| crystal | system | theory | remark | ¹⁷O quadrupole coupling C_Q (eQV_zz/h) [MHz] | η (EFG) |
|---|---|---|---|---|---|
| amorphous 1:1:4 indium-gallium-zinc oxide | O atom (bonded to 3 In; 3.98 Å from the defect) at interstitial H (charge +1; as a hydroxyl; nearest metals Zn at 2.4 Å, Zn at 2.5 Å, Zn at 2.5 Å, Zn at 2.7 Å and In at 3.2 Å) | r2SCAN | such values missed their lab check; a learned potential made the glass | 3.90 | 0.43 |